First-principles data

r2SCAN ΔSCF on r2SCAN+rVV10 geometries run on amorphous HfO2 with 6.7 OH groups/nm², Cl atom (in Cl5W; bonded to W; Cl-W 2.34 Å) of reacted WCl6 (split into Cl5W (on Hf and O) and Cl (on Hf)), coverage 0.84 per nm² (remark: not checked against measurements; one small patch, and a learned potential made the glass; other products may be lower; less sure, as electrons probably drifted into a level that the hole pulls down) finished: core-level Cl 2p3/2 binding-energy shift (relative to Cl bonded to W in gaseous WCl6) = -2.36 eV, final-state (screening) part of the Cl 2p3/2 shift (relative to Cl bonded to W in gaseous WCl6) = -0.75 eV